First-principles data

We ran r2SCAN+rVV10+SOC on P incorporated on the Te sublattice (site 3 of 3) in trigonal In<sub>4</sub>Ga<sub>2</sub>Te<sub>3</sub>Se<sub>3</sub> (P3m1, #156) (1/9 substitution) (remark: doubtful: it includes the strain energy of another functional's geometry) and found that its ΔE<sub>sub</sub> is 1.1 eV.

When vanadium incorporated on the Ti sublattice in tetragonal Ti<sub>2</sub>Pt<sub>9</sub>In (P4/mmm, #123) (1/4 substitution) is calculated with TM (remark: doubtful: it includes the strain energy of another functional's geometry), the ΔE<sub>sub</sub> is 1.8 eV.

When Sb incorporated on the Mg sublattice (11-fold site) in β′-Mg<sub>9</sub>Si<sub>5</sub> (1/18 substitution) is calculated with hybrid DFT (HSE06), the ΔE<sub>sub</sub> is 1.5 eV.

When Sr substituting for Lu in Ba2LuWO6 (Fm-3m) (1 in 4) is calculated with r2SCAN+SOC (remark: doubtful: it includes the strain energy of another functional's geometry), the ΔE<sub>sub</sub> is 1.9 eV.

When P incorporated on the Se sublattice (site 3 of 6) in monoclinic Hf<sub>2</sub>Se<sub>3</sub> (Cc, #9) (1/24 substitution) is calculated with DFT (PBEsol), the ΔE<sub>sub</sub> is 0.4 eV.

When Zr incorporated on the Hf sublattice (7-fold site) in hexagonal Hf<sub>5</sub>AgSn<sub>3</sub> (P6<sub>3</sub>/mcm, #193) (1/20 substitution) is calculated with r2SCAN+SOC (remark: doubtful: it includes the strain energy of another functional's geometry), the ΔE<sub>sub</sub> is -0.4 eV.

We ran r2SCAN+rVV10 on Mo incorporated on the Cr sublattice in cubic CrRh<sub>3</sub> (Pm-3m, #221) (1/8 substitution) and found that its ΔE<sub>sub</sub> is -0.4 eV.

When Li incorporated on the Mg sublattice (site 2 of 3) in monoclinic ordered Mg<sub>0.625</sub>Zn<sub>0.375</sub>O (P2/m, #10) (1/10 substitution) is calculated with r2SCAN+D3(BJ), the ΔE<sub>sub</sub> is 3.5 eV.

We ran r2SCAN+SOC on Cd incorporated on the Au sublattice in tetragonal AuCuIn<sub>2</sub>Te<sub>4</sub> (I-4, #82) (1/5 substitution) (remark: doubtful: it includes the strain energy of another functional's geometry) and found that its ΔE<sub>sub</sub> is -0.3 eV.

When W incorporated on the Nb sublattice (next to 4 Mo and 4 Rh) in orthorhombic Nb<sub>4</sub>Mo<sub>3</sub>Rh (Pmmm, #47) (1/16 substitution) is calculated with hybrid DFT (HSE06), the ΔE<sub>sub</sub> is 0.9 eV.

We ran DFT (r2SCAN) on B substituting for Si (site 6 of 6) in Si2CGe (Pmm2) (1 in 24) and found that its ΔE<sub>sub</sub> is -0.8 eV.

We ran DFT (PBEsol) on Pt incorporated on the Ir sublattice in tetragonal MgMoIr<sub>2</sub> (P4/mmm, #123) (1/16 substitution) and found that its ΔE<sub>sub</sub> is -0.6 eV.

When Ba incorporated on the La sublattice in Th3P4-type La<sub>3</sub>Se<sub>4</sub> (1/12 substitution) is calculated with r2SCAN+SOC, the ΔE<sub>sub</sub> is -0.3 eV.

We ran PET-OMat-S (machine-learned potential) on Sb substituting for As in a sheet of AsP (1 in 16) and found that its ΔE<sub>sub</sub> is 0.2 eV.

We ran PET-MAD-S 1.6 (machine-learned potential) on Zr incorporated on the Ti sublattice in orthorhombic WTiC<sub>2</sub> (Pmm2, #25) (1/8 substitution) and found that its ΔE<sub>sub</sub> is 0.6 eV.

When Ge incorporated on the Sb sublattice (site 1 of 3) in monoclinic ordered In<sub>0.5</sub>Al<sub>0.5</sub>P<sub>0.25</sub>Sb<sub>0.75</sub> (Pm, #6) (1/12 substitution) is calculated with PET-OMat-S (machine-learned potential), the ΔE<sub>sub</sub> is 0.4 eV.

We ran AM05 on Al incorporated on the In sublattice (4-fold site) in orthorhombic ScIn<sub>2</sub>S<sub>4</sub> (Imma, #74) (1/8 substitution) and found that its ΔE<sub>sub</sub> is -0.9 eV.

When Ag incorporated on the Cu sublattice in tetragonal SrCu<sub>4</sub>As<sub>2</sub> (P4<sub>2</sub>/mnm, #136) (1/16 substitution) is calculated with r2SCAN+D3(BJ), the ΔE<sub>sub</sub> is 0.1 eV.

We ran PET-OMat-S (machine-learned potential) on P incorporated on the Ge sublattice in orthorhombic CaMgGe (Pnma, #62) (1/8 substitution) and found that its ΔE<sub>sub</sub> is -0.7 eV.

When Se incorporated on the O sublattice (6-fold site) in orthorhombic SrCu<sub>2</sub>O<sub>3</sub> (Cmmm, #65) (1/18 substitution) is calculated with hybrid DFT (HSE06), the ΔE<sub>sub</sub> is 3.3 eV.

When Al incorporated on the Si sublattice (5-fold site) in tetragonal SrNiSi<sub>3</sub> (I4mm, #107) (1/27 substitution) is calculated with OFR2 (remark: doubtful: it includes the strain energy of another functional's geometry), the ΔE<sub>sub</sub> is 0.3 eV.

When Sc incorporated on the Pb sublattice in α-PbO<sub>2</sub> (1/8 substitution) is calculated with DFT (r2SCAN), the ΔE<sub>sub</sub> is -5.4 eV.

We ran PET-OMat-S (machine-learned potential) on Sb incorporated on the Te sublattice in rhombohedral Li<sub>2</sub>PdTeO<sub>6</sub> (R3, #146) (1/4 substitution) and found that its ΔE<sub>sub</sub> is -0.2 eV.

We ran SevenNet-l3i5 (machine-learned potential) on Cl incorporated on the O sublattice (site 2 of 2) in monoclinic NaZnSO<sub>4</sub>F (C2/c, #15) (1/16 substitution) and found that its ΔE<sub>sub</sub> is 2.3 eV.